Formula; Space group; System; Functional; Remark; Result
FrRb2TaO4; I-42m, tetragonal; biaxially strained by -1% in the (001) plane; r²SCAN+D3(BJ)-ATM; -; volume 23 Å³/atom
PtAgCu2; P4mm; -; GGA-PBEsol; without LO-TO splitting; top optical phonon 239 cm-1
Sr2P2O2S3; C2/m, monoclinic; -; HSE06; -; volume 20 Å³/atom
BiSbSTe2; Cm; -; PET-OMAD-S+D3(BJ) (machine-learned potential); -; lowest optical phonon at the zone centre (negative if imaginary) 37.66 cm⁻¹